{"formula": "MnCoNi6", "sg": "C2/m", "xc": "DFT-HSE06", "electronic density of states near the Fermi level (within about 0.4 eV) [states/eV per atom]": 0.278, "spin polarization near E_F [%]": -22.12, "maximum spin magnetic moment on a single atom [μB]": 3.905}
{"formula": "V13Pd3", "sg": "Amm2", "case": "neutral v(V) (site 2 of 7), cell size N_atoms = 32", "xc": "DFT-HSE06", "electronic density of states near the Fermi level (within about 0.4 eV) [states/eV per atom]": 0.718}
{"formula": "ordered TaTi3Si2.5Ge1.5", "sg": "Pm", "case": "Nb(Ta) (next to 3 Ge, 5 Si, 2 Ta and 2 Ti), 1 of 4 replaced", "xc": "DFT-r2SCAN", "electronic density of states near the Fermi level (within about 0.4 eV) [states/eV per atom]": 0.545}
{"formula": "LaRuRhAs2", "sg": "I-4m2", "case": "neutral Ru(i), cell size N_atoms = 25", "xc": "HISS", "electronic density of states near the Fermi level (within about 0.4 eV) [states/eV per atom]": 0.349}
{"formula": "AuAg2", "sg": "Fddd", "case": "Cu(Ag) (next to 8 Ag and 4 Au), 1 of 16 replaced", "xc": "DFT-PBEsol", "electronic density of states near the Fermi level (within about 0.4 eV) [states/eV per atom]": 0.289}
{"formula": "weberite-type Ag2Te2O7", "case": "Nb(Te) (site 2 of 2), 1 of 8 replaced", "xc": "TM", "electronic density of states near the Fermi level (within about 0.4 eV) [states/eV per atom]": 0.338}
{"formula": "MgYScAl", "sg": "F-43m", "case": "Hf(Y), 1 of 8 replaced", "xc": "optB86b-vdW", "electronic density of states near the Fermi level (within about 0.4 eV) [states/eV per atom]": 0.672}
{"formula": "La2CoGe2", "sg": "C2/m", "case": "Y substituting for La (11-fold site), 1 in 12", "xc": "optB88-vdW", "electronic density of states near the Fermi level (within about 0.4 eV) [states/eV per atom]": 0.828}
{"formula": "CaLaSe2", "sg": "I4_1/amd", "case": "S(Se), 1 of 16 replaced", "xc": "DFT-PBEsol", "electronic density of states near the Fermi level (within about 0.4 eV) [states/eV per atom]": 0.388}
{"formula": "Sc3Au2AlZn3", "sg": "Cm", "xc": "DFT-HSE06", "electronic density of states near the Fermi level (within about 0.4 eV) [states/eV per atom]": 0.379}
{"formula": "Ca2Cu3InGa4", "sg": "P-4m2", "case": "Pb substituting for In, 1 in 4", "xc": "DFT-PBEsol", "electronic density of states near the Fermi level (within about 0.4 eV) [states/eV per atom]": 0.376}
{"formula": "Fe2PdNi9", "sg": "P4/mmm", "case": "Pt(Ni) (site 3 of 4), 1 of 36 replaced", "xc": "DFT-r2SCAN", "electronic density of states near the Fermi level (within about 0.4 eV) [states/eV per atom]": 0.776, "spin polarization near E_F [%]": -63.47, "total spin magnetic moment of the cell [μB]": 51.4, "maximum spin magnetic moment on a single atom [μB]": 3.197}